With r2SCAN+rVV10, we obtain for a parallel bilayer of GaSe-type AlS in AbbA BccB stacking (sites lettered from the bottom, anions in capitals) an interlayer spacing d (between the facing atomic planes) of 3.265 angstrom, a rigid-layer shear mode frequency of 19.3 1/cm and an interlayer breathing frequency ωLB in the rigid-layer model of 38.4 1/cm.
With DFT (LDA), we obtain for a bilayer of GaSe-type Ga2SSe (S-Ga-Ga-Se from the bottom) on GaS in AbbA BaaB stacking (anion positions in capital letters, lowest plane first, strained to remove the lattice mismatch) (remark: not checked against measurements) an interlayer spacing d (between the facing atomic planes) of 3.038 angstrom, a change in electrostatic potential from the bottom vacuum to the top vacuum of 209.7 mV, a rigid-layer shear mode frequency of 15.6 1/cm and an interlayer breathing frequency ωLB in the rigid-layer model of 29.9 1/cm.
Calculations on a BP/WSSe heterobilayer (BP above, WSSe ordered S–W–Se bottom to top) in the AbA Ba stacking (anion positions in capital letters, lowest plane first, strained to remove the lattice mismatch) with DFT (LDA) (remark: not checked against measurements) yield an interlayer spacing d (between the facing atomic planes) of 3.477 angstrom, a change in electrostatic potential from the bottom vacuum to the top vacuum of 757.5 mV, a rigid-layer shear mode frequency of 12.8 1/cm and an interlayer breathing frequency ωLB in the rigid-layer model of 49.3 1/cm.